First-principles data

## the reaction cyclo[CH2CH2CH2CHCHCH]* → chd* + H* on Mo(111), chd: 1,3-cyclohexadiene
rev-vdW-DF2 results
remark: this method missed its lab check
activation barrier from the adsorbed reactant: 0.22 eV

## aqueous conversion of [Cu(C2H5O7P2)(H2O)4]⁻ (distorted square pyramidal, doublet, ligand bound by 1 phosphoryl O, protonated at alcohol O and phosphoryl O) to [Cu(C2H5O7P2)(H2O)2]⁻ (seesaw, doublet, ligand bound by 2 phosphoryl O, protonated at alcohol O and phosphoryl O), balanced by liquid water; ligand, in any protonation state: 1-hydroxyethane-1,1-diphosphonate
ωB97M-V/SMD//B3LYP-D4 with no outer waters results
remark: not checked against measurements
standard Gibbs energy change at 25 °C: -7.5 kJ/mol

## clean (001) surface of monoclinic WO₃, ordered monolayer of the phosphonic acid C10H6F17O3P (R-PO(OH)2 → RPO3H* + H*, R = 1H,1H,2H,2H-perfluorodecyl, H* on a surface anion), 3.69 molecules per nm², 2 per cell
optB88-vdW on rev-vdW-DF2 geometries results
remark: not checked against measurements; protons moved, so the layer isn't quite the equation's product
reaction energy per molecule (from the uncoated surface and the gas, negative if favourable): -3.26 eV

## LuPtGe [Pnma], r2SCAN structure, axes b < a < c
r2SCAN results
ballistic conductance per area (across the (111) plane): 0.482 ×10¹⁵ S/m²

## Si(001)–SiO₂ interface model 2, O atom (bonded to 2 Si at 1.63 to 1.65 Å with an angle of 143°; 4.8 Å from the defect's centre; 0.6 Å into the amorphous SiO2 from the interface) at a regular Si-Si bond with added S (charge 0; 1.6 Å into the Si from the interface) in a stack
r2SCAN ΔSCF on HSE06 geometries results
remark: atoms' shifts narrowly missed their lab check; one small model of the interface; the passivant doesn't stay bonded at the defect; the named bond stays whole, and another breaks
core-level O 1s binding-energy shift (relative to the mean line inside the amorphous SiO2 without the defect): -0.88 eV

## bare Ru(0001), bis(ethylcyclopentadienyl)ruthenium adsorbed on a full inhibitor layer of butanethiol (bound by BuSH → C4H9S* + ½ H2; 5.7 per nm²), 1.57 nm² cell
transition-state theory on r2SCAN+rVV10 results
remark: not checked against measurements; with estimated vibrations
log10 of the rate constant of molecular desorption in s⁻¹ (150 °C): 12.7

## non-crystalline In–Ga–Zn oxide with [In]:[Ga]:[Zn] = 2:3:1, In atom (neighbours O at 2.08, 2.09, 2.12, 2.14 and 2.24 Å; nearest metal Zn at 3.12 Å; 4.13 Å from the defect) at an O vacancy (charge +1; the missing O was bonded to 1 In and 2 Ga; nearest metals Ga at 1.8 Å, In at 1.9 Å, Ga at 2.8 Å, Ga at 3.2 Å and Ga at 3.6 Å)
HSE06 on r2SCAN geometries results
remark: a learned potential made the glass; this form is never the stable one in HSE06
net s spin on the atom (in its PAW sphere): -0.001 electrons
net p spin on the atom (in its PAW sphere): -0.001 electrons
net d spin on the atom (in its PAW sphere): 0.000 electrons

## an extra H atom in amorphous Ta50N32O18, in one cell, at the highest saddle of the easiest endless path, with nearby atoms Ta 1.75, Ta 1.77, N 1.89 Å away, without zero-point energy
PBEsol on rescaled r2SCAN geometries results
remark: not checked against measurements; for H in metallic glasses such barriers are mostly above the measured ones; a learned potential made the glass
activation energy of permeation (per atom, from H2 gas): 0.39 eV
activation energy of diffusion: 1.07 eV

## InGaZnO₄ (amorphous), Ga atom (bonded to 4 O; 3.36 Å from the defect) at interstitial H (charge -1; as H on metal; nearest metals Zn at 1.7 Å, In at 1.9 Å, Zn at 2.6 Å, Zn at 3.4 Å and Ga at 3.4 Å)
r2SCAN results
remark: not checked against measurements; a learned potential made the glass; usually not the lowest form at this charge; without the cell's charged background, about 0.2 eV higher per unit of positive charge; with the core hole its sign may differ
initial-state Ga 1s binding-energy shift (relative to its element's mean in the defect-free film): 0.20 eV
initial-state Ga 1s binding-energy shift (relative to the same atom without the defect): 0.16 eV

## Si (elemental silicon), Ta interstitial defect (Taᵢ)
DD-RSH-CAM results
remark: a lower state may be missing; a charge may not be stable; this method missed its lab check on levels
zero phonon line (electron capture at charge +1): 0.58 eV
relaxation energy (electron capture at charge +1): 0.12 eV
mean phonon energy (electron capture at charge +1): 32 meV
lower bound on the Huang Rhys factor (electron capture at charge +1): 3.7
classical barrier to nonradiative capture (electron capture at charge +1): 0.45 eV
emission peak if radiative (electron capture at charge +1): 0.46 eV

## dissociative electron attachment to gas-phase SnH₃(OH) producing SnH₃⁻ and OH
r2SCAN-D4//ωB97X-D3(BJ) results
remark: not checked against measurements
thermochemical threshold energy at 0 K: 1.85 eV

## a-SiO₂ surface at a coverage of 4.1 OH/nm², band of the O-H stretch of OH bonded to Si (2 modes per cell) at the reacting site before the step O-H* + Si(nPr)Cl3 → O-Si(nPr)Cl2* + HCl, 1.5 nm² cell
r2SCAN+rVV10 results
remark: such values missed their lab check in r2SCAN+rVV10; one small patch, and a learned potential made the glass
harmonic wavenumber (intensity-weighted mean): 3842 cm-1
anharmonic wavenumber (Morse estimate): 3657 cm-1
harmonic wavenumber with D in place of H: 2798 cm-1